| Compound | System | Theory | Remark | Result |
|---|---|---|---|---|
| an O vacancy near the interface of HfO2/SiO2 on Si(001) | 1.6 Å into the amorphous HfO2 from interface 2, the first interface of SiO2 with HfO2, total charge +1, reaction: H in the O vacancy → the vacancy + H on a nearby anion | HSE06 | one path at one site in one model; not checked against measurements | forward barrier 2.86 eV; reverse barrier 0.71 eV; reaction energy (final less initial state) 2.14 eV |
| host O atom near the interface of a-HfO2 on a-InGaZnO4 | 0.7 Å into the amorphous HfO2 from interface 2, total charge +1, reaction: O-H → H on another O, sought towards the channel's middle | r2SCAN | one path at one site in one model; the reactants have a lower arrangement; not checked against measurements | forward barrier 0.12 eV; reaction energy (final less initial state) -0.52 eV |
| a regular Si-O bond near the interface of nitrided SiO2 on 4H-SiC(11-20) | 0.7 Å into the amorphous SiO2 from interface 1, total charge 0, reaction: Si-O + H2 → Si-H + H-O | RPBE | one path at one site in one model; not checked against measurements | forward barrier 2.29 eV; reverse barrier 0.48 eV; reaction energy (final less initial state) 1.81 eV |
| Si dangling bond backed by two O and one Si near the SiO2/Si(110) interface | 1.4 Å into the amorphous SiO2 from interface 1, total charge +1, reaction: Si-H + H on an anion → bare Si + H2 | HISS | one path at one site in one model; the same calculation in HSE06 missed its lab check | forward barrier 0.56 eV; reverse barrier 0.41 eV; reaction energy (final less initial state) 0.15 eV |